DFT results

formula	space group	system	functional	remark	b(¹⁸⁹Os) (with A∥ = a + 2b) [MHz]
MgO	Fm-3m	Os on Mg's site, charge -1, spin 1/2, about D4h symmetry, nucleus: Os with 6 O at 2.19 to 2.43 Å, part of the defect and with the most spin	PBEsol on HSE06 geometries	transition-metal guests' couplings missed their lab check; the orbital term is left out, and may be large; the isotropic part lacks core polarization	41.1